| Formula | Space group | System | Method | Remark | Result |
|---|---|---|---|---|---|
| tetragonal RbMgSb | P4/nmm | (100) slab, 7.3 Å film | HSEsol+SOC | - | EA 2.67 eV |
| orthorhombic NiPtAl | Pnma | - | HSE06 hybrid DFT | - | bulk elastic modulus 199 GPa |
| monoclinic Co3Se4O10Cl2 | C2/m | Li_Co (site 1 of 2), 1 in 6 | r2SCAN+rVV10 | doubtful: it includes the strain energy of another functional's geometry | energy of substitution -1.46 eV |
| Na2H4NiSe2O10 | P-1 | - | DD-RSH-CAM | - | calculated largest energy gap near the Fermi level 8.136 eV; calculated occupied-unoccupied gap 8.136 eV; largest local spin magnetic moment μ_spin 1.871 μ_B |